DFT results

a fit to the RPA's screening (on r²SCAN's bands) predicts that MgSe (space group P4_222) has an inverse range of the screening of 1.11 Å⁻¹.

a fit to the RPA's screening (on r²SCAN's bands) predicts that Cd3Pt(OH)6F2 (space group C2/m) has an inverse range of the screening of 1.32 Å⁻¹.